Computed values

HISS gives an O vacancy with added N near the interface of amorphous Al2O3 on amorphous InGaZn4O7 (2.2 Å into the amorphous InGaZn4O7 from interface 1) (remark: one site in one model; a metastable level in HSE06; the same calculation in HSE06 missed its lab check) a trap energy E$_{T}$ − E$_{V}$ for the +1/0 transition, with respect to the a-InGaZn$_{4}$O$_{7}$ valence band of 1.13 eV.
HISS gives O vacancy near the amorphous HfO$_{2}$/amorphous InGaZn$_{4}$O$_{7}$ interface (mixed Ga/Zn coordination (2 Ga, 2 Zn), 5.1 Å inside a-InGaZn$_{4}$O$_{7}$ from interface 2) (remark: one site in one model; a metastable level in HSE06; the glass itself may hold the carrier; the defect moves or rebonds away from this site; the same calculation in HSE06 missed its lab check) a trap energy E$_{T}$ − E$_{V}$ for the +1/0 transition, with respect to the a-InGaZn$_{4}$O$_{7}$ valence band of 2.43 eV.